First-principles data

According to hybrid DFT (HSE06), the InCa4Sb(101) surface (P4/mmm) (film 17.2 angstroms in thickness) has a computed band gap of 0.2 eV.

At the r2SCAN+SOC level, the Ag4Pt5(100) surface (I4/mmm) (film 8.5 angstroms in thickness) shows a computed band gap of 0.0 eV.

At the hybrid DFT (HSE06) level, Ga2In2BAs5 (Cm) shows a computed band gap of 0.8 eV.

According to hybrid DFT (HSE06), MnPd2O6 (P-31m) has a computed band gap of 2.4 eV.